{"formula": "amorphous InGaZnO4 of low density (5.53 g/cm³)", "case": "Ga atom (bonded to 4 O; 3.84 Å from the defect) at interstitial H (charge -1; as a hydroxyl; nearest metals Ga at 2.4 Å, Zn at 2.5 Å, Zn at 2.5 Å, Zn at 2.9 Å and Ga at 3.1 Å)", "xc": "LAK on r2SCAN geometries", "remark": "such values missed their lab check; a learned potential made the glass; it may ionize in a larger cell; metals trap two of the electrons, and in HSE06 such forms are almost never as stable as charge +1; includes a lasting rearrangement of the glass; the sign means little, as η is near 1", "quadrupole interaction constant C_Q of the ⁷¹Ga nucleus [MHz]": 13.2}